## zinc-blende gallium monophosphide, Ga vacancy complexed with the P vacancy (V_Ga–V_P), charge -2, atom: P with 3 Ga at 2.31 to 2.32 Å, 2.1 Å from the defect
r²SCAN ΔSCF results
remark: such values missed their lab check, which had only other elements; one k-point can split like atoms by about 0.3 eV
P 2p core-level shift (CLS) referenced to the ideal bulk crystal: -1.45 eV
P 2p BE shift due to initial-state effects, relative to the perfect lattice: -1.45 eV
core-hole screening component of the phosphorus 2p XPS chemical shift vs. the defect-free crystal: 0.00 eV

## zinc-blende GaAs in F-43m, Si on Ga's site next to a vacancy of Ga, in its lowest form at each charge
HSE06 results
lowest diagonal component of the elastic dipole tensor in its principal axes, for charge state -1 and a Fermi level at the valence band edge (positive if it swells the crystal): -12.2 eV
intermediate principal component of the defect elastic dipole in charge state -1, Fermi energy at the valence-band maximum, positive for a defect that expands the host: -6.7 eV
maximum principal elastic dipole, charge -1, EF − E_VBM = 0 (positive for expansion): -5.4 eV